First-principles data

At the r²SCAN level, rhombohedral BiSc3B4O12 in No. 155 shows a net magnetic moment of 0.00 μB/atom.